Ge (Fd-3m) with Sb on 3.12% of the Ge sites (1.4×10²¹ cm⁻³), periodic array of neutral dopants, at the undoped r2SCAN lattice, no spin-orbit coupling, conduction band edge taken at L
functional: LAK on r²SCAN geometries
remark: the same calculation in HSE06 missed its lab check
BM shift (undoped host, RBA, same electron density n): 0.486 eV
optical effective mass of the undoped host in the rigid-band approximation at the same electron concentration: 0.215 m_0
ħω_p (unscreened, undoped host in the RBA, equal electron density): 2.96 eV